1. Nd2NI3 [C2/m]: HSE (remark: 4f levels left out) calculated minimum direct band gap 2.14 eV, calculated band gap including spin-orbit coupling 1.90 eV, calculated minimum direct band gap with spin-orbit coupling 1.95 eV
2. CaMnIn4Se8 [R3m]: HSE calculated minimum direct band gap 0.08 eV
3. elpasolite-type K2NaGaF6: HSE calculated minimum direct band gap 8.71 eV, calculated band gap including spin-orbit coupling 8.70 eV
4. C4H4CoN2O6V2 [C2/c]: HSE calculated minimum direct band gap 3.00 eV